First-principles data

- Ti2GaN (P63/mmc): GGA-PBEsol density 5.88 g/cm³, states at Fermi level 0.41 per eV per atom; vs expt.: density 5.75 g/cm³ (hexagonal, calculated from lattice parameters)
- SrSbSe2F (P21/c): r2SCAN+rVV10 density 5.16 g/cm³, energy above competing phases -15 meV/atom, cohesive energy 4.13 eV/atom
- Na₂H₂O (Pmmn, No. 59): r2SCAN+rVV10 density 1.83 g/cm³, energy above competing phases 43 meV/atom, cohesive energy 2.92 eV/atom
- RuTc₂Ta₂Zr (Cmmm, No. 65): r²SCAN density 12.67 g/cm³, energy above competing phases 47 meV/atom, cohesive energy 7.32 eV/atom, states at Fermi level 0.23 per eV per atom
- Zr₂CaS₃ (P-3m1, No. 164): r2SCAN+rVV10 density 4.57 g/cm³, energy above competing phases 195 meV/atom, cohesive energy 5.80 eV/atom, states at Fermi level 0.35 per eV per atom
- CrB-type AlHf: GGA-PBEsol density 9.22 g/cm³, states at Fermi level 0.55 per eV per atom; vs expt.: density 8.97 g/cm³ (Bf type, powder, directly measured density)
- CuMgP (Pnma, No. 62): r2SCAN+rVV10 density 4.52 g/cm³, energy above competing phases -21 meV/atom, cohesive energy 3.68 eV/atom
- ordered Sr₀.₅Ca₀.₅PbS₂ (P4/nmm, No. 129): r²SCAN density 5.32 g/cm³, energy above competing phases 20 meV/atom, cohesive energy 4.22 eV/atom
- Pd₄Eu₃La (Im-3m, No. 229): r²SCAN density 8.96 g/cm³, energy above competing phases 39 meV/atom, cohesive energy 4.07 eV/atom, states at Fermi level 0.60 per eV per atom
- MgNiN (P-6m2): r²SCAN density 3.95 g/cm³, energy above competing phases 109 meV/atom, cohesive energy 4.12 eV/atom
- iodine(III) chloride (P-1, No. 2): rev-vdW-DF2 density 3.22 g/cm³, energy above competing phases -76 meV/atom; vs expt.: density 3.11 g/cm³ (298 K)
- BaTl₂F₄ (I4/mmm, No. 139): r²SCAN density 6.81 g/cm³, energy above competing phases 10 meV/atom, cohesive energy 4.25 eV/atom
- SnNbTa (Pnma, No. 62): r²SCAN density 11.44 g/cm³, states at Fermi level 0.461 per eV per atom
- dilithium tungstate-I: r²SCAN density 4.60 g/cm³, energy above competing phases -33 meV/atom, cohesive energy 5.63 eV/atom
- rock-salt caesium fluoride (Fm-3m, No. 225): r2SCAN+rVV10 density 4.79 g/cm³, energy above competing phases -359 meV/atom, cohesive energy 3.75 eV/atom; vs expt.: density 4.5 g/cm³ (B1), cohesive energy 164.5 kcal/mol, or 3.567 eV per atom
- In₃Cd (Pm-3m, No. 221): r²SCAN density 7.52 g/cm³, states at Fermi level 0.416 per eV per atom
- AlNaSi₃O₈ (P-4, No. 81): r²SCAN density 2.41 g/cm³, energy above competing phases 33 meV/atom, cohesive energy 6.17 eV/atom; vs expt.: AlNaSi3O8 (albite, P-1): density 2.62 g/cm³ (298 K)
- SrRhAs (P213): r²SCAN density 6.33 g/cm³, energy above competing phases -48 meV/atom, cohesive energy 4.37 eV/atom, states at Fermi level 0.23 per eV per atom
- PtIrLi₂ (P-6m2, No. 187): r2SCAN+rVV10 density 12.55 g/cm³, energy above competing phases 19 meV/atom, cohesive energy 4.63 eV/atom, states at Fermi level 0.49 per eV per atom
- strontium hafnium sulfide (Cmcm, No. 63): r2SCAN+rVV10 density 5.38 g/cm³, cohesive energy 5.68 eV/atom
- CuPt-type AgPd: r²SCAN density 11.09 g/cm³, energy above competing phases -15 meV/atom, states at Fermi level 0.48 per eV per atom
- NaIr2As2 (I4/mmm): r²SCAN density 9.34 g/cm³, cohesive energy 4.64 eV/atom, states at Fermi level 0.26 per eV per atom
- wollastonite-1A (monocalcium silicate): r²SCAN density 2.91 g/cm³, energy above competing phases -28 meV/atom, cohesive energy 6.33 eV/atom; vs expt.: density 2.9 g/cm³ (wollastonite (β))
- kesterite SnZnNa₂S₄: r²SCAN density 3.03 g/cm³, energy above competing phases 28 meV/atom, cohesive energy 3.33 eV/atom